Computed values

Calculations on the (11-1) surface of Cu2ZnSnSeS3 (P1) (ending in S over CuZn, from the bulk band edges) with HSE06 yield an EA of 5.12 eV.
With r2SCAN, we obtain for K3Zr(SO4)F5·H2O(011) (P21/c) (outermost layer H, subsurface K2F2 (out of K2O2F3), F (out of FH), O, a half layer of Zr2H2, F, K, H (out of FH), O2F (out of K2O2F3), FH and O, from the bulk band edges) an EA of 0.23 eV.
Calculations on GaAl2P3(33-1) (Cc) (outermost layer GaAl2P3, subsurface GaAl2P3, from the bulk band edges) with r2SCAN yield an EA of 3.90 eV.
With HSE06, we obtain for the (100) surface of TlNO3-III (Pnma) (ending in O over O and NO2, from the bulk band edges) an EA of 3.02 eV.
With HSE06, we obtain for 6H-zinc monosulfide(11-20) (P63mc) (outermost layer ZnS, subsurface ZnS, from the bulk band edges) an EA of 3.38 eV. When ZnS (zincblende, F-43m) is measured, the electron affinity is 3.9 eV.
With r2SCAN, we obtain for the (100) surface of Ba3Ti2O7 (I4/mmm) (ending in Ba3Ti2O7 over Ba3Ti2O7, from the bulk band edges) an EA of 2.31 eV.
Calculations on the (001) surface of CuAlGeS4 (I-4) (ending in 2 S over CuAl, from the bulk band edges) with r2SCAN yield an EA of 4.02 eV.
Calculations on cesium strontium trifluoride(210) (Pm-3m) (outermost layer SrF2, subsurface CsF, from the bulk band edges) with r2SCAN yield an EA of -0.17 eV.
With HSE06, we obtain for MgZn2O3(010) (Cc) (outermost layer MgZnO2, subsurface Zn2O2, from the bulk band edges) an EA of 3.37 eV.
Calculations on the (11-20) surface of KZnBe3F9 (P-6c2) (ending in half a plane of Be2F4 over F, from the bulk band edges) with r2SCAN yield an EA of 2.41 eV.
With r2SCAN+rVV10, we obtain for AgZnInTe3(112) (Cm) (outermost layer AgZnInTe3, subsurface AgZnInTe3, from the bulk band edges) an EA of 4.24 eV.
Calculations on the (10-14) surface of PbSnTe2 (R-3m) (ending in PbSnTe2 over PbSnTe2, from the bulk band edges) with HSE06 yield an EA of 3.79 eV.
With HSE06, we obtain for huntite-type yttrium aluminium borate(01-12) (outermost layer O, subsurface AlBO (out of YAlB2O2), O and O, from the bulk band edges) an EA of 1.21 eV.
With r2SCAN, we obtain for BaSb2B4O12(010) (C2/c) (outermost layer 2 O, subsurface Ba (out of BaB2), 2 B (out of BaB2), 2 O and 2 O, from the bulk band edges) an EA of 4.09 eV.
Calculations on Sr3Zr2O7(001) (I4/mmm) (outermost layer O, subsurface Sr, from the bulk band edges) with r2SCAN yield an EA of 0.72 eV.
Calculations on ordered Mg0.75Hg0.25Te(210) (P-43m) (outermost layer Hg (out of MgHg), subsurface a half layer of Te, a half layer of Mg and 2 Te, from the bulk band edges) with r2SCAN+rVV10 yield an EA of 4.11 eV.
With r2SCAN, we obtain for Na3Ca3InP4(10-10) (P63mc) (outermost layer Ca, subsurface 2 Na, from the bulk band edges) an EA of 1.28 eV.
Calculations on the (001) surface of BiCu3S3 (P212121) (ending in Cu over S, from the bulk band edges) with r2SCAN yield an EA of 4.21 eV.
Calculations on the (001) surface of Rb2Ni(H2P2O7)2·2H2O (P-1) (ending in O over HO, from the bulk band edges) with r2SCAN+U yield an EA of 2.38 eV.
Calculations on Cu2GaAlSe2S2(11-1) (C2) (outermost layer S, subsurface Al, from the bulk band edges) with r2SCAN yield an EA of 4.34 eV.
With HSE06, we obtain for CdC10N2H8I2(061) (Cmmm) (outermost layer 2 H (out of CdC2N2H4), subsurface 2 H, a half layer of C8I2, CdC2N2H2 (out of CdC2N2H4) and 2 H, from the bulk band edges) an EA of 3.11 eV.
Calculations on the (10-1) surface of BiIn3S6 (P21/m) (ending in S over S and In, from the bulk band edges) with HSE06 yield an EA of 4.79 eV.
Calculations on ordered Mg0.25Cd0.75O(210) (P-43m) (outermost layer a half layer of Cd, subsurface O, Mg (out of MgCd) and O, from the bulk band edges) with HSE06 yield an EA of 4.22 eV.
Calculations on Zn2Si2SbAs3(11-1) (C2) (outermost layer ZnSiSbAs, subsurface SiAs, from the bulk band edges) with HSE06 yield an EA of 3.89 eV.
With HSE06, we obtain for the (110) surface of Cu2Al2SeS3 (C2) (ending in Cu over S, from the bulk band edges) an EA of 3.19 eV.
With r2SCAN, we obtain for Hf3Sn2S8(100) (C2/m) (outermost layer Sn, subsurface 4 S, from the bulk band edges) an EA of 4.15 eV.
With r2SCAN+rVV10, we obtain for TeSe2(10-110) (R-3m) (outermost layer Se, subsurface Se, Te and Se, from the bulk band edges) an EA of 5.25 eV.
Calculations on the (001) surface of MgCd3Te4 (I-42m) (ending in half a plane of Cd over 2 Te, from the bulk band edges) with HSE06 yield an EA of 3.74 eV.
With HSE06, we obtain for the (10-10) surface of La5Si3O13 (P63/m) (ending in 2 O over SiO, from the bulk band edges) an EA of 3.30 eV.
With HSE06, we obtain for Ti3Sn5S12(001) (Pm) (outermost layer S, subsurface Sn and S, from the bulk band edges) an EA of 4.39 eV.
With r2SCAN, we obtain for CsUVO6(021) (P21/c) (outermost layer O (out of CsUV2O9), subsurface CsUV2O8 (out of CsUV2O9) and O, from the bulk band edges) an EA of 4.34 eV.
With HSE06, we obtain for BaGeSiS4(10-1) (P21/m) (outermost layer S, subsurface Ba, from the bulk band edges) an EA of 2.00 eV.